Computed values

[HSE06] In4Ge3O12 [P-1, #2]: calculated electronic band gap = 2.71 eV